Experiment gives WTe2 (Pmn21) a formation enthalpy of -38 kJ/mol, or -0.131 eV/atom (single crystal, 298.15 K, fluorine combustion calorimetry). At the vdW-DF-cx level, WTe2 (Pmn21) shows a heat of formation of -0.08 eV atom⁻¹.
Experiment gives ZnWO4 (P2/c) a formation enthalpy of -293 kcal/mol, or -2.12 eV/atom (298 K). At the r²SCAN+rVV10 level, ZnWO<sub>4</sub> (zinc tungstate) (P2/c, No. 13) shows a heat of formation of -2.18 eV atom⁻¹.
At the r2SCAN level, FeGe<sub>3</sub>K<sub>2</sub>Se<sub>8</sub> (P2<sub>1</sub>, No. 4) shows a heat of formation of -0.66 eV atom⁻¹.
At the BLYP level, CsSe<sub>3</sub>YZn (Cmcm, No. 63) shows a heat of formation of -1.50 eV atom⁻¹.
Experimentally, MoF5 (C2/m) has a formation enthalpy of -1387.4 kJ/mol, or -2.3966 eV/atom (monoclinic, 298 K). According to PBEsol, MoF<sub>5</sub> (molybdenum pentafluoride) (C2/m, No. 12) (remark: it relaxed far from the starting structure) has a heat of formation of -2.47 eV atom⁻¹.
At the MS2 level, AlO<sub>8</sub>Te<sub>2</sub>V (P2<sub>1</sub>/c, No. 14) shows a heat of formation of -1.90 eV atom⁻¹.
At the r2SCAN level, CaAlSiN<sub>3</sub> (CASN) (Cc, No. 9) shows a heat of formation of -1.52 eV atom⁻¹.
Experimentally, V2C (phase not stated) has a formation enthalpy of -147.28 kJ/mol (298 K). At the PBE level, orthorhombic divanadium carbide shows a heat of formation of -0.49 eV atom⁻¹.